Computed values

According to PBEsol+DMFT, MnRhP(001) (Pnma, orthorhombic) (10.5 Å thick layer) has a largest persistent d-electron local moment in the paramagnet of 3.587 μ_B and a maximum short-time (τ = 0) d-shell moment of 3.726 μ_B.
At the PBEsol+DMFT level, PdNi₂InSb(112̄0) (P3m1, trigonal) (4.2 Å thick layer) shows a largest persistent d-electron local moment in the paramagnet of 0.146 μ_B, a maximum short-time (τ = 0) d-shell moment of 0.988 μ_B and a quasiparticle mass renormalisation of 1.433.